compound & symmetry & case & method & remark & result \\
\hline
GaAl2Bi3 & Imm2 & - & PBEsol & without LO-TO splitting & highest zone-center phonon 279 cm-1 \\
Sn3TiS2Se6 & P-3m1 & - & PBE+D3(BJ) & - & calculated band gap 0.00 eV \\
ZrHfS4 & C2/m & C2/m-ordered, unlike-pair fraction 67% & rev-vdW-DF2 & doubtful: it relaxed to a cell whose proportions differ from the given one's by over 8% & calculated band gap 0.79 eV \\
LuAuSn & F-43m & - & PBEsol & - & calculated band gap 0.00 eV \\
PbGe & F-43m & in the unit cell of SnGe & r2SCAN & - & mean distance to the nearest neighbour 2.653 Å; mean distance from the Pb site to its 4 nearest neighbours 2.653 Å \\
CaBa3 & P63/mmc & - & r2SCAN & - & formation energy 0.04 eV/atom \\
HfSTe & - & nanosheet, +2.4% in-plane biaxial strain & PBEsol & - & lowest optical phonon at the zone centre (negative if imaginary) 89.88 cm⁻¹ \\
TaZrCaKO6 & F-43m & - & HSE06@PBE & - & calculated band gap 4.61 eV \\